Simulation summary

Formula & Space group & System & Method & Remark & Surface energy [J/m²] \\
\hline
AgAl (100) & No. 10 & 8.6-Å-thick slab & EAM (force field) & - & 1.1 \\
CoCu3 & Pmmm & (110) surface, 6.1 Å film & PET-OMat-S (machine-learned potential) & - & 1.6 \\
ordered Ga0.5Al0.5As (11-20) & No. 156 & 8.0-Å-thick slab & PET-OMat-S+D3(BJ) (machine-learned potential) & - & 0.8 \\
FeTi2S4 & C2/m & (001) surface, 10.1 Å film & DFT-PBE & doubtful: it includes the strain energy of another functional's geometry & 1.5 \\
RbSO2F (001) & No. 11 & 20.4-Å-thick slab & DFT-PBE & doubtful: it includes the strain energy of another functional's geometry & 0.2 \\
TiGeO4 (001) & No. 113 & 17.6-Å-thick slab & SevenNet-l3i5 (machine-learned potential) & - & 1.9 \\
fcc Ca (110) & - & 5.9-Å-thick slab & MEAM (force field) & - & 0.5 \\
TiNbAl6 (010) & No. 12 & 7.7-Å-thick slab & PET-OMAD-S (machine-learned potential) & - & 2.0 \\
wurtzite MgTe (11-20) & - & 9.2-Å-thick slab & DFT (LDA) & doubtful: it includes the strain energy of another functional's geometry & 0.4 \\
CoNi (11-20) & No. 187 & 8.6-Å-thick slab & MEAM (force field) & - & 2.0 \\
wolframite InTaO4 (001) & - & 10.4-Å-thick slab & r2SCAN+rVV10 & - & 1.7 \\
ZrTaMo & Cmmm & (010) surface, 6.9 Å film & RPBE & doubtful: it includes the strain energy of another functional's geometry & 1.7 \\
ordered In0.5Ga0.5P (11-20) & No. 166 & 7.5-Å-thick slab & SevenNet-0 (machine-learned potential) & - & 0.5 \\
ordered Zr0.5Ti0.5Si2 (110) & No. 12 & 3.5-Å-thick slab & DFT-PBEsol & - & 2.1 \\
Ca2Si2As3Br3 (010) & No. 8 & 6.2-Å-thick slab & PET-OMAD-S (machine-learned potential) & - & 0.1 \\
red ZnP2 (001) & - & 4.6-Å-thick slab & DFT-PBEsol & - & 0.6 \\